| Compound | System | Theory | Remark | Ea for desorption of the gaseous product (Arrhenius, 250 °C) [eV] | Common logarithm of k_des in s⁻¹ for the volatile product at 250 °C |
|---|---|---|---|---|---|
| chlorine-functionalized SiO₂(101) in the α-cristobalite phase with 4.9 Cl per nm² | reaction Cl* + BuSH → SBu* + HCl (BuSH = butanethiol), A = 1.63 nm², P = 10 Pa | transition-state theory on HSE06-D3(BJ)//r2SCAN+rVV10 | not checked against measurements | 0.27 | 12.3 |
| a-Al₂O₃ (7.2 OH/nm²) | reaction OH* + pyrrole → NC4H4* + H2O, A = 1.11 nm², P = 10 Pa | transition-state theory on optB88-vdW//r2SCAN+rVV10 | not checked against measurements; one patch of a glass that a learned potential made; other bonds change too; the slab has a lower form | 0.89 | 7.9 |
| β-Si₃N₄(0001) covered with Cl (6.0 nm⁻²) and NH (6.0 nm⁻²) | reaction Cl* + aniline → NHPh* + HCl, A = 1.50 nm², P = 10 Pa | transition-state theory on ωB97M-V//r2SCAN+rVV10 | not checked against measurements | 0.21 | 12.3 |